Simulation summary

Task: estimate the PBEsol result for a (10-10) slab of AlSc2N3 (P-3m1, No. 164) (8.1 Å film).
Answer: valence band maximum below the vacuum level 3.97 eV

Q: What does WC give for the (100) surface of TiWO5 (Pmn21) (9.4 Å film)?
A: The valence band maximum below the vacuum level is 6.56 eV.

Q: What does HSE06@PBE give for a (10-10) slab of wurtzite magnesium telluride (8.0 Å film)?
A: The valence band maximum below the vacuum level is 6.33 eV.

Task: estimate the HSE06 result for a (110) slab of LT-PtTiGe (10.5 Å film).
Answer: valence band maximum below the vacuum level 4.47 eV

Q: What does r2SCAN give for a (100) slab of Al4GaP5 (I-4m2, No. 119) (7.8 Å film)?
A: The valence band maximum below the vacuum level is 5.96 eV.

Task: estimate the PBE result for a (10-10) slab of Pb3SeTe2 (P-3m1, No. 164) (15.8 Å film).
Answer: valence band maximum below the vacuum level 4.58 eV

Q: What does PBEsol give for the (010) surface of Pb5S3Se2 (Immm) (12.2 Å film)?
A: The valence band maximum below the vacuum level is 4.52 eV.

Task: estimate the AM05 result for a sheet of BiSbTe3 (remark: doubtful).
Answer: valence band maximum below the vacuum level 5.00 eV